DFT results

the reaction HCOOH* → HCO* + OH* on Mo(111); harmonic transition-state theory on RPBE//rev-vdW-DF2; log10 of the forward rate constant in s⁻¹ (200 °C): 12.7; log10 of the forward rate constant in s⁻¹ (300 °C): 12.8; log10 of the forward rate constant in s⁻¹ (400 °C): 12.9; log10 of the backward rate constant in s⁻¹ (300 °C, per site at unit coverages): 5.3; log10 of the reaction probability per collision from the gas (300 °C): 0.0
the reaction AlH2(Me-amd)* → AlH(Me-amd)* + H* on Ru(0001), Me-amd: N,N'-dimethylacetamidinate; harmonic transition-state theory on RPBE//rev-vdW-DF2; log10 of the forward rate constant in s⁻¹ (200 °C): 12.8; log10 of the forward rate constant in s⁻¹ (300 °C): 12.9; log10 of the forward rate constant in s⁻¹ (400 °C): 12.9; log10 of the backward rate constant in s⁻¹ (300 °C, per site at unit coverages): 13.1; log10 of the reaction probability per collision from the gas (300 °C): 0.0